First-principles data

| formula | space group | case | method | remark | result |
|---|---|---|---|---|---|
| Au3Ag8 | C2/m, No. 12 | (100) surface, 4.4 Å thin film | AM05 | doubtful | density of states within about 0.2 eV of the Fermi level 0.321 states/eV per atom |
| BaCaSn | - | (001) surface slab, thickness ≈ 10 Å, Pd substituted for the outermost Ba | GGA-PBEsol | - | density of states within about 0.2 eV of the Fermi level 0.577 states/eV per atom |
| In10Sn4Bi | I4/m, No. 87 | (100) surface, 11.2 Å thin film | optB88-vdW | doubtful | density of states within about 0.2 eV of the Fermi level 0.364 states/eV per atom |
| CsNaCd2Sb2 | P-3m1 | - | GGA-PBEsol | - | density of states within about 0.2 eV of the Fermi level 0.070 states/eV per atom; shear modulus (Hill average) 15.75 GPa; Young's modulus (Hill average) 39.40 GPa; elastic constant C11 68.16 GPa; elastic constant C12 22.13 GPa; elastic constant C13 12.98 GPa |
| WCoPt | Imm2, No. 44 | (110) surface, 10.9 Å thin film | HSE | - | density of states within about 0.2 eV of the Fermi level 0.520 states/eV per atom |
| V8Pt | - | (101) surface slab, slab thickness ca. 11 Å, Miller indices {310} referred to the underlying cubic lattice | r²SCAN | - | density of states within about 0.2 eV of the Fermi level 1.022 states/eV per atom |
| Pd2Ni3 | R-3m, No. 166 | - | r²SCAN | - | density of states within about 0.2 eV of the Fermi level 1.204 states/eV per atom; spin polarisation near the Fermi level -69.96 %; largest spin moment on one atom 0.890 μB |
| RuCuAl2 | Fm-3m, No. 225 | (110) surface, 10.5 Å thin film | GGA-PBEsol | - | density of states within about 0.2 eV of the Fermi level 0.422 states/eV per atom |
| PtFeO2 | - | (11-20) surface slab, thickness ≈ 8 Å, indices referred to the ordered cell, Co substituted for the outermost Fe | vdW-DF2 | - | density of states within about 0.2 eV of the Fermi level 0.853 states/eV per atom; spin polarisation near the Fermi level -30.31 %; largest spin moment on one atom 1.885 μB |
| ScAgGe | P-6m2, No. 187 | (11-20) surface, 6.5 Å thin film | HSE | - | density of states within about 0.2 eV of the Fermi level 0.378 states/eV per atom |
| La3Pd3Ge | Imm2 | (010) surface, 6.5 Å film | HSE | - | density of states within about 0.2 eV of the Fermi level 0.472 states/eV per atom |
| BaMgZnGa2 | I-4m2 | (100) surface, 9.1 Å film | v2-sregTM | - | density of states within about 0.2 eV of the Fermi level 0.564 states/eV per atom |
| Mg3PdAu | Cmcm, No. 63 | - | GGA-PBEsol | - | density of states within about 0.2 eV of the Fermi level 0.293 states/eV per atom |
| TeSe | P2_12_12_1, No. 19 | (010) surface, 13.1 Å thin film | PBEsol+D3(BJ) | doubtful | density of states within about 0.2 eV of the Fermi level 0.303 states/eV per atom |
| YMn2PN | Cmcm | (100) surface, 5.4 Å film | r²SCAN | - | density of states within about 0.2 eV of the Fermi level 0.515 states/eV per atom; spin polarisation near the Fermi level -0.05 %; largest spin moment on one atom 3.130 μB |
| Pt4Ag | R-3m | (10-11) surface, 7.2 Å film | vdW-DF-C09 | - | density of states within about 0.2 eV of the Fermi level 1.395 states/eV per atom |
| TaRh2 | Cmcm, No. 63 | (001) surface, 9.7 Å thin film | HSE | - | density of states within about 0.2 eV of the Fermi level 0.446 states/eV per atom |
| Heusler NbCo2Al | - | (110) surface, 4.2 Å thin film | SOGGA | - | density of states within about 0.2 eV of the Fermi level 1.189 states/eV per atom; largest spin moment on one atom 0.000 μB |
| CaPtP | P-6m2, No. 187 | (11-20) surface, 4.0 Å thin film | v2-sregTM | - | density of states within about 0.2 eV of the Fermi level 0.780 states/eV per atom |
| B19 TiPd | - | (100) surface, 6.8 Å thin film | r²SCAN | doubtful | density of states within about 0.2 eV of the Fermi level 1.380 states/eV per atom |
| Fe2CoNi3 | Cmmm | (100) surface, 3.5 Å film | r²SCAN | - | density of states within about 0.2 eV of the Fermi level 0.851 states/eV per atom; spin polarisation near the Fermi level -63.56 %; largest spin moment on one atom 3.202 μB |
| MgPt2In | - | (100) surface slab, ~8 Å thick ({110} of the parent tetragonal lattice), outermost In replaced by Sn | optB86b-vdW | doubtful | density of states within about 0.2 eV of the Fermi level 0.345 states/eV per atom |
| PtPd6Ag2 | C2/m | (100) surface, 16.6 Å film | TM | - | density of states within about 0.2 eV of the Fermi level 1.429 states/eV per atom |
| SrRhZn | P4/nmm | (100) surface, 6.7 Å film | HSE03 | - | density of states within about 0.2 eV of the Fermi level 0.306 states/eV per atom |
| La4InTe3 | I4/mmm, No. 139 | (100) surface, 16.0 Å thin film | r²SCAN | - | density of states within about 0.2 eV of the Fermi level 0.426 states/eV per atom |
| MnPSe4 | C2/m, No. 12 | two-dimensional crystal, 2-layer slab | GGA-PBEsol | - | density of states within about 0.2 eV of the Fermi level 0.242 states/eV per atom; spin polarisation near the Fermi level -3.63 %; largest spin moment on one atom 2.593 μB |
| PtNiZn3 | C2/c, No. 15 | (001) surface, 8.6 Å thin film | HSE12s+SOC | - | density of states within about 0.2 eV of the Fermi level 0.301 states/eV per atom |
| Pt5Ni7 | C2/m, No. 12 | (001) surface, 16.4 Å thin film | HISS | doubtful: the cells may be in different spin or electronic states, so their differences needn't come from the stated change | density of states within about 0.2 eV of the Fermi level 0.261 states/eV per atom; spin polarisation near the Fermi level -22.76 %; largest spin moment on one atom 1.302 μB |
| WMo2ReS8 | Cm | sheet, 2 layers | r²SCAN+D3(BJ) | - | density of states within about 0.2 eV of the Fermi level 0.360 states/eV per atom |
| Sc3Se2S | Immm | - | GGA-PBEsol | - | density of states within about 0.2 eV of the Fermi level 0.521 states/eV per atom; shear modulus (Hill average) 48.83 GPa; Young's modulus (Hill average) 125.0 GPa; Poisson's ratio (Hill average) 0.279; longitudinal speed of sound in a polycrystal 5.776 km/s; transverse speed of sound in a polycrystal 3.196 km/s |
| NaOsOCl4 | C2/m | sheet, 2 layers | optB88-vdW | doubtful | density of states within about 0.2 eV of the Fermi level 0.786 states/eV per atom; largest spin moment on one atom 0.017 μB |
| Ba2PdGa2 | C2/m, No. 12 | (001) surface, 10.6 Å thin film | r²SCAN | - | density of states within about 0.2 eV of the Fermi level 0.754 states/eV per atom |